Computed values

* Ru5Cu (P-62m), constrained to the Ru5Pt lattice: r²SCAN+SOC N(E) within ~0.2 eV of E_F 0.897 states/eV per atom
* YTaSb (P4/nmm), constrained to the YHfSb lattice: DFT (r2SCAN) N(E) within ~0.2 eV of E_F 0.615 states/eV per atom, free-carrier plasma energy averaged over all directions 3.428 eV, bare in-plane plasma frequency ω_p,ab 3.776 eV, ω_p ∥ c 2.598 eV, bulk resistivity × MFP, directional mean 20.07 10⁻¹⁶ Ω m², in-plane ρ_0 × λ (⊥ c) 16.66 10⁻¹⁶ Ω m²
* YScAgIn (F-43m): DFT (PBEsol) N(E) within ~0.2 eV of E_F 0.970 states/eV per atom, average electron speed at the Fermi level 2.188 10⁵ m/s, G_Hill 29.94 GPa, VRH-averaged elastic modulus E 79.45 GPa, C11 101.5 GPa, C12 63.90 GPa
* CaPtZnAl2 (I4mm): DFT (PBEsol) N(E) within ~0.2 eV of E_F 0.487 states/eV per atom, free-carrier plasma energy averaged over all directions 5.961 eV, bare in-plane plasma frequency ω_p,ab 6.276 eV, ω_p ∥ c 5.276 eV, bulk resistivity × MFP, directional mean 10.31 10⁻¹⁶ Ω m², in-plane ρ_0 × λ (⊥ c) 9.197 10⁻¹⁶ Ω m²
* Pd8Al (I4/mmm): HSE12 N(E) within ~0.2 eV of E_F 0.585 states/eV per atom
* ZrTi2C (Cmmm): OFR2 N(E) within ~0.2 eV of E_F 0.837 states/eV per atom, average electron speed at the Fermi level 2.834 10⁵ m/s
* BaZnGa2Si (I-4m2): DFT (PBEsol) N(E) within ~0.2 eV of E_F 0.293 states/eV per atom, free-carrier plasma energy averaged over all directions 3.911 eV, bare in-plane plasma frequency ω_p,ab 4.381 eV, ω_p ∥ c 2.736 eV, bulk resistivity × MFP, directional mean 21.31 10⁻¹⁶ Ω m², in-plane ρ_0 × λ (⊥ c) 17.49 10⁻¹⁶ Ω m²
* Zn2Si (Fm-3m): hybrid DFT (HSE06) N(E) within ~0.2 eV of E_F 0.167 states/eV per atom, average electron speed at the Fermi level 10.47 10⁵ m/s, G_Hill 33.91 GPa, VRH-averaged elastic modulus E 88.56 GPa, C11 108.7 GPa, C12 59.75 GPa
* BaRh2Sb (R-3m): optB88-vdW N(E) within ~0.2 eV of E_F 0.454 states/eV per atom, average electron speed at the Fermi level 4.058 10⁵ m/s
* Nb3Ta2Mo2 (R-3m), on the lattice of Nb3W2Mo2: WC N(E) within ~0.2 eV of E_F 0.887 states/eV per atom
* BaIrSiO6 (P312), uniaxial strain ε = -2% along [11-20]: vdW-DF-C09 N(E) within ~0.2 eV of E_F 0.665 states/eV per atom, spin polarization near E_F 28.54 %, maximum site-projected spin moment 0.600 μ_B
* LaMgNi2Ga2 (P-3m1), at 9 gigapascals: MS-PBEl N(E) within ~0.2 eV of E_F 0.559 states/eV per atom